Simulation summary

1. a-SiO₂ with CH₃ bonded to surface Si at 4.1 groups/nm², C atom (bonded to 2 N, and to Si of the surface) of intact adsorbed 1,3-dimethylimidazol-2-ylidene, coverage 0.69 per nm²: r²SCAN ΔSCF on r²SCAN+rVV10 geometries (remark: not checked against measurements; one small patch, and a learned potential made the glass) core-level C 1s binding-energy shift (relative to C bonded to 2 N in gaseous IMe) 1.37 eV, initial-state part of the C 1s shift (relative to C bonded to 2 N in gaseous IMe) 2.40 eV, final-state (screening) part of the C 1s shift (relative to C bonded to 2 N in gaseous IMe) -1.03 eV